Simulation summary

the fluorine-on-oxygen substitutional defect in amorphous indium-gallium-zinc oxide (In:Ga:Zn molar ratio of 1:3:6) (at an O site with original bond lengths of 1.82 and 1.83 Å (Ga–O) and 1.98 Å (Zn–O)) was studied in HISS (remark: a learned potential made the glass; not checked against measurements; one site in one model), where its Fermi level, counted upwards from the conduction band minimum, at which the ion takes two electrons and parts into a neutral O vacancy and a distant ion (charge +1) equals -0.32 eV.
Cl on O's site in amorphous In-Ga-Zn oxide (In:Ga:Zn = 10:1:1) (at an O site originally bonded to Ga at 1.86 Å, In at 2.18 Å, In at 2.24 Å, In at 2.28 Å) was studied in r²SCAN (remark: a learned potential made the glass; not checked against measurements; one site in one model; includes a lasting rearrangement of the glass), where its Fermi level, counted upwards from the conduction band minimum, at which the ion takes two electrons and parts into a neutral O vacancy and a distant ion (charge +1) equals 0.78 eV.
Within HSE06 (relaxed in HSE06), the fluorine-on-oxygen substitutional defect in amorphous indium-gallium-zinc oxide (In:Ga:Zn molar ratio of 3:2:1) (at an O site with original bond lengths of 1.85 and 1.88 Å (Ga–O) and 2.20 Å (In–O)) (remark: a learned potential made the glass; not checked against measurements; one site in one model) is found to have a Fermi level, counted upwards from the conduction band minimum, at which the ion takes two electrons and parts into a neutral O vacancy and a distant ion (charge +1) of 0.60 eV.
Within r²SCAN, amorphous indium zinc oxide (1:5 In:Zn) with one O replaced by F (O site, originally CN = 4 with r(O–Zn) = 1.94, 1.94, 2.03, 2.14 Å) (remark: a learned potential made the glass; not checked against measurements; one site in one model) is found to have a Fermi level, counted upwards from the conduction band minimum, at which the ion takes two electrons and parts into a neutral O vacancy and a distant ion (charge +1) of 0.94 eV.
Within HISS, Cl on O's site in amorphous In-Ga-Zn oxide (In:Ga:Zn = 1:1:2) (at an O site originally bonded to Ga at 1.90 Å, Zn at 2.08 Å, In at 2.09 Å, Zn at 2.25 Å) (remark: a learned potential made the glass; not checked against measurements; one site in one model; a lower form exists; includes a lasting rearrangement of the glass) is found to have a Fermi level, counted upwards from the conduction band minimum, at which the ion takes two electrons and parts into a neutral O vacancy and a distant ion (charge +1) of -0.39 eV.
Within HSE06, F on O's site in amorphous InGaZnO4 (at an O site originally bonded to Ga at 1.84 Å, Ga at 1.88 Å, Zn at 2.03 Å) (remark: a learned potential made the glass; not checked against measurements; one site in one model; includes a lasting rearrangement of the glass) is found to have a Fermi level, counted upwards from the conduction band minimum, at which the ion takes two electrons and parts into a neutral O vacancy and a distant ion (charge +1) of 0.41 eV.
the fluorine-on-oxygen substitutional defect in amorphous indium-gallium-zinc oxide (In:Ga:Zn molar ratio of 1:1:4) (avg. over sites) was studied in DD-PBE0 (remark: a learned potential made the glass; not checked against measurements; the sites that gave a value needn't be typical), where its Fermi level, counted upwards from the conduction band minimum, at which the ion takes two electrons and parts into a neutral O vacancy and a distant ion (charge +1) equals 0.17 eV.
Within HISS, the chlorine-on-oxygen substitutional defect in amorphous indium-gallium-zinc oxide (In:Ga:Zn molar ratio of 3:1:1) (at an O site with original bond lengths of 1.85 and 1.95 Å (Ga–O) and 2.16 Å (In–O)) (remark: a learned potential made the glass; not checked against measurements; one site in one model) is found to have a Fermi level, counted upwards from the conduction band minimum, at which the ion takes two electrons and parts into a neutral O vacancy and a distant ion (charge +1) of 0.97 eV.